Computed values

calcium borophosphate (P3_121) by HSE06 hybrid DFT -> calculated band gap 7.38 eV
AgBSe2 (C2) by HSE06, on the structure from r²SCAN+rVV10, of the electrons alone, at long wavelengths -> birefringence in HSE06 0.169, refractive index in HSE06 2.748
Tl5Cu4S4 (I4/m) by r2SCAN meta-GGA -> volume 21.8 Å³/atom
Ca2Mg2As2O (001) surface (I4/mmm) by r2SCAN meta-GGA -> ionization energy 3.28 eV